Simulation summary

At the HSE03 level, tetragonal Ni₄Pd(1 1 0) surface [I4/m] (8.0 Å thick layer) (remark: doubtful: the run may have ended in a false, metastable or unconverged electronic or spin state) shows a magnetic moment of 0.79 μ_B/atom. According to DFT (PBEsol), cubic Tl₃Eu(1 1 1) surface [Pm3̄m] (8.2 Å thick layer) has a magnetic moment of 1.79 μ_B/atom. At the HSE06 hybrid DFT level, monoclinic RhRuCa₂O₆(1 1 0) surface [C2/m] (11.9 Å thick layer) shows a magnetic moment of 0.30 μ_B/atom. According to DFT (PBEsol), Mn2FeCo [I4/mmm] (remark: doubtful) has a magnetic moment of 0.19 μ_B/atom. At the TASK level, monoclinic Ir₂Ru₃Mn [P2/m] shows a magnetic moment of 0.34 μ_B/atom. At the AM05 level, orthorhombic Co₂Cr(0 1 0) surface [Cmcm] (12.8 Å thick layer) shows a magnetic moment of 0.28 μ_B/atom. At the optB86b-vdW+SOC level, a (100) thin film of manganese aluminum (approximately 8 Å thick, indexed in the ordered unit cell, with In on the outermost Al sites) shows a magnetic moment of 1.08 μ_B/atom. According to DFT (PBEsol), orthorhombic HfCuMgO₄ [Imma] has a magnetic moment of 0.14 μ_B/atom. At the r2SCAN meta-GGA level, orthorhombic MnZrP(0 1 0) surface [Pnma] (5.4 Å thick layer) shows a magnetic moment of 1.07 μ_B/atom. At the BLYP level, Ti5CrN6 [C2/m] (remark: not the ground state) shows a magnetic moment of 0.17 μ_B/atom. According to DFT (PBEsol), tetragonal CoFe₄Zr₅(1 1 0) surface [P4/mmm] (8.9 Å thick layer) has a magnetic moment of 0.12 μ_B/atom. According to DFT (PBEsol), rhombohedral GdBaO₂(112̄0) surface [R3̄m] (7.1 Å thick layer) has a magnetic moment of 1.70 μ_B/atom. According to rSCAN, rhombohedral MoMnIn₂O₆ [R3] has a magnetic moment of 0.70 μ_B/atom. According to DFT (PBEsol), rock-salt thulium arsenide has a magnetic moment of 0.80 μ_B/atom. At the HISS level, inverse Heusler GaCoMn₂(1 1 0) surface [F4̄3m] (6.0 Å thick layer) shows a magnetic moment of 2.33 μ_B/atom. At the r2SCAN meta-GGA level, monoclinic Zn₃Ni₄Mn₂(0 0 1) surface [C2/m] (7.4 Å thick layer) shows a magnetic moment of 0.94 μ_B/atom. According to HSE06 hybrid DFT, PrCoGe [P4/nmm] has a magnetic moment of 0.82 μ_B/atom. At the DFT (PBEsol) level, trigonal Ni₂CoFe(101̄0) surface [P3̄m1] (4.3 Å thick layer) shows a magnetic moment of 1.48 μ_B/atom. According to r2SCAN+rVV10, the (110) surface of Ti2CoZn [P4/mmm] (8.5 Å film) has a magnetic moment of 0.21 μ_B/atom. According to r2SCAN+rVV10, trigonal Cu₅Ni(112̄0) surface [P3̄m1] (5.0 Å thick layer) has a magnetic moment of 0.10 μ_B/atom. At the GAM level, tetragonal CuPt₃Fe₂ [P4/mmm] shows a magnetic moment of 1.20 μ_B/atom. According to vdW-DF, Ti3MoS4Se2Te2 [Cm] has a magnetic moment of 0.14 μ_B/atom. According to HSE06 hybrid DFT, monoclinic gadolinium pyrosilicate [P2₁/c] has a magnetic moment of 1.27 μ_B/atom. At the r2SCAN meta-GGA level, tetragonal SnCoMg [P4/nmm] shows a magnetic moment of 0.22 μ_B/atom. According to r2SCAN meta-GGA, tetragonal Ni₂CeP₂(1 0 0) surface [I4/mmm] (3.9 Å thick layer) has a magnetic moment of 0.23 μ_B/atom. According to r2SCAN meta-GGA, tetragonal NpS₂(0 0 1) surface [P4/nmm] (7.5 Å thick layer) has a magnetic moment of 1.26 μ_B/atom. According to mTASK, monoclinic CoFCl [P2₁/m] has a magnetic moment of 1.00 μ_B/atom. According to r2SCAN+D3(BJ)-ATM, cubic GaRhVTi(1 1 0) surface [F4̄3m] (4.3 Å thick layer) has a magnetic moment of 0.77 μ_B/atom. According to HISS, tetragonal SnWV(1 1 0) surface [I4/mmm] (8.9 Å thick layer) has a magnetic moment of 0.51 μ_B/atom. According to r2SCAN meta-GGA, the (11-20) surface of CrTiSiN [R3m] (4.3 Å film) has a magnetic moment of 0.74 μ_B/atom. According to DFT-LDA, orthorhombic Ag₅Ni₃ [Cmmm] has a magnetic moment of 0.06 μ_B/atom. According to HISS, orthorhombic GaMnMg₂N₄(0 1 0) surface [Pmn2₁] (11.4 Å thick layer) has a magnetic moment of 0.25 μ_B/atom.